DFT results

GGA-PBE run on HgCdTe2 (P3m1), under 2 GPa pressure finished: softest optical mode frequency at q = 0 (negative if unstable) = 14.48 cm⁻¹
PET-MAD-S 1.6 (machine-learned potential) run on SnZrS4, two-dimensional (2D) nanosheet, +2.4% in-plane uniaxial strain perpendicular to the shortest lattice vector finished: softest optical mode frequency at q = 0 (negative if unstable) = 55.69 cm⁻¹